DFT results

Compound; Space group; System; Method; Result
MgCdGe; F-43m; +0.75% uniaxial strain along [111]; PET-OMAD-S (machine-learned potential); volume 21.7 Å³/atom
Pd3Au; Cmmm; -; CHGNet 0.3.0 (machine-learned potential); "shear modulus (Hill average) 17.71 GPa; Young's modulus (Hill average) 51.11 GPa; Poisson's ratio (Hill average) 0.443; longitudinal speed of sound in a polycrystal 3.601 km/s; transverse speed of sound in a polycrystal 1.151 km/s; elastic Debye temperature 154.8 K"
TaPt6Ge; P4/mmm; -; r2SCAN; "density 19.07 g/cm³; mean distance to the nearest neighbour 2.771 Å; lattice constant a 3.951 Å; lattice constant c 7.945 Å; mean distance from the Ge site to its 12 nearest neighbours 2.825 Å"
Ti5Ru4Al; P4/mmm; -; r2SCAN; "lattice constant a 3.083 Å; lattice constant c 15.47 Å; density 7.577 g/cm³; mean distance to the nearest neighbour 2.652 Å"